Computed values

Calculations on rhombohedral CoPd₂PtSe₆ (R3̄, No. 148) with HSE yield a density of states within about 0.4 eV of the Fermi energy of 0.367 states/eV per atom, a polycrystalline shear modulus in the Voigt-Reuss-Hill approximation of 24.02 GPa, an E_Hill of 64.62 GPa, a c11 of 134.1 GPa, a c12 of 58.34 GPa and a c13 of 48.17 GPa.

Calculations on bromine replacing tellurium (Br_Te) in orthorhombic Y₅Ni₂Te (Fmmm, No. 69) (sublattice concentration 1/4) with DFT-LDA yield a density of states within about 0.4 eV of the Fermi energy of 1.032 states/eV per atom.

With r²SCAN, we obtain for a neutral tantalum-site vacancy (V_Ta) (site 3 of 5) in monoclinic ordered Ta₀.₈₇₅Nb₀.₁₂₅C (P2/m, No. 10) (simulation box of 32 atoms) a density of states within about 0.4 eV of the Fermi energy of 0.279 states/eV per atom.

Calculations on η-AuSn₄ (Ccce, No. 68) with DFT-LDA yield a density of states within about 0.4 eV of the Fermi energy of 0.441 states/eV per atom.

Calculations on a neutral gallium interstitial (Gaᵢ) in orthorhombic Sc₅Ga₂Si (Fmmm, No. 69) (simulation box of 32 atoms) with r2SCAN+SOC yield a density of states within about 0.4 eV of the Fermi energy of 0.845 states/eV per atom.

With r2SCAN+SOC, we obtain for neutral strontium on the barium site (Sr_Ba) (next to 4 Ba and 4 Sr) in tetragonal Ba₅Sr₄ (I4/mmm, No. 139) (simulation box of 27 atoms) a density of states within about 0.4 eV of the Fermi energy of 1.422 states/eV per atom.

With HSE, we obtain for neutral zirconium on the gallium site (Zr_Ga) in orthorhombic Zr₅Ga₂Sb (Fmmm, No. 69) (simulation box of 32 atoms) a density of states within about 0.4 eV of the Fermi energy of 0.710 states/eV per atom.

Calculations on a neutral Ir vacancy (site 3 of 3) in MoIr5Al4 (P4/mmm) (40-atom cell) with r2SCAN+SOC yield a density of states within about 0.4 eV of the Fermi energy of 0.245 states/eV per atom.

Calculations on La2Pd4Zn3In (P-4m2) with GGA-PBEsol yield a density of states within about 0.4 eV of the Fermi energy of 0.576 states/eV per atom.

With rVV10, we obtain for a neutral Re-on-Ta antisite (site 2 of 2) in Ta3ReSe8 (Imm2) (24-atom cell) (remark: doubtful: the average over energy may be far from the value at the Fermi level itself, and can even change the other way) a density of states within about 0.4 eV of the Fermi energy of 0.201 states/eV per atom.

With GGA-PBEsol, we obtain for titanium replacing vanadium (Ti_V) in tetragonal NbV₂Ga₂ (P4/mbm, No. 127) (sublattice concentration 1/12) a density of states within about 0.4 eV of the Fermi energy of 0.617 states/eV per atom.

With GGA-PBEsol, we obtain for neutral platinum on the scandium site (Pt_Sc) (14-fold site) in rhombohedral Sc₄Pt₂PdAg (R3̄m, No. 166) (simulation box of 32 atoms) a density of states within about 0.4 eV of the Fermi energy of 0.648 states/eV per atom.

Calculations on Ti substituting for V in V4W5 (I4/mmm) (12.5% Ti) with r²SCAN yield a density of states within about 0.4 eV of the Fermi energy of 0.839 states/eV per atom.

With optPBE-vdW, we obtain for a neutral interstitial hydrogen atom (Hᵢ) in cubic YPd₇ (Fm3̄m, No. 225) (simulation box of 32 atoms) (remark: doubtful) a density of states within about 0.4 eV of the Fermi energy of 1.023 states/eV per atom.

With r2SCAN+rVV10, we obtain for zinc replacing cobalt (Zn_Co) (next to 8 Co and 4 Cr) in tetragonal CrCo₃ (P4/mmm, No. 123) (sublattice concentration 1/24) (remark: doubtful) a density of states within about 0.4 eV of the Fermi energy of 0.862 states/eV per atom, a spin polarization near the Fermi level of -38.16 %, a net spin magnetization integrated over the cell of 37.84 Bohr magnetons and a maximum local spin moment of 2.535 Bohr magnetons.

With r2SCAN+D3(BJ)-ATM, we obtain for niobium replacing molybdenum (Nb_Mo) (site 6 of 7) in orthorhombic Ti₃Mo₁₃ (Amm2, No. 38) (sublattice concentration 1/26) a density of states within about 0.4 eV of the Fermi energy of 0.619 states/eV per atom.

Calculations on cobalt replacing manganese (Co_Mn) in L12 MnPt₃ (25% Co doping) with HSE yield a density of states within about 0.4 eV of the Fermi energy of 0.562 states/eV per atom, a spin polarization near the Fermi level of 1.35 %, a net spin magnetization integrated over the cell of 18.59 Bohr magnetons and a maximum local spin moment of 4.354 Bohr magnetons.

Calculations on chlorine replacing sulfur (Cl_S) (next to 2 Hf and 1 V) in monoclinic Hf₂ZrVS₈ (P2/m, No. 10) (sublattice concentration 1/16) with rVV10 yield a density of states within about 0.4 eV of the Fermi energy of 0.258 states/eV per atom, a spin polarization near the Fermi level of 89.38 %, a net spin magnetization integrated over the cell of 3 Bohr magnetons and a maximum local spin moment of 1.497 Bohr magnetons.

With GGA-PBEsol, we obtain for W substituting for Nb (site 2 of 2) in a sheet of Nb2Mo3Se10 (1 in 4) a density of states within about 0.4 eV of the Fermi energy of 0.375 states/eV per atom.

With r2SCAN+SOC, we obtain for a neutral platinum interstitial (Ptᵢ) in cubic IrPtGe (F4̄3m, No. 216) (simulation box of 24 atoms) a density of states within about 0.4 eV of the Fermi energy of 0.341 states/eV per atom.

With OFR2, we obtain for neutral silicon on the palladium site (Si_Pd) in monoclinic Hf₃Pd₄Ge₂Si₂ (C2/m, No. 12) (simulation box of 33 atoms) a density of states within about 0.4 eV of the Fermi energy of 0.390 states/eV per atom.

Calculations on Bi incorporated on the Ir sublattice in Ir2RhTe6 (C2/m) (1 in 12) with DFT-LDA yield a density of states within about 0.4 eV of the Fermi energy of 0.362 states/eV per atom.

With r²SCAN, we obtain for silver replacing platinum (Ag_Pt) in tetragonal diplatinum silicide (I4/mmm, No. 139) (sublattice concentration 1/16) a density of states within about 0.4 eV of the Fermi energy of 0.260 states/eV per atom.

With GGA-PBEsol, we obtain for a neutral Ni-on-Mn antisite in Mn2CoPtNi8 (P2/m) (24-atom cell) a density of states within about 0.4 eV of the Fermi energy of 1.399 states/eV per atom, a spin polarization near the Fermi level of -25.45 %, a net spin magnetization integrated over the cell of 22.62 Bohr magnetons and a maximum local spin moment of 3.044 Bohr magnetons.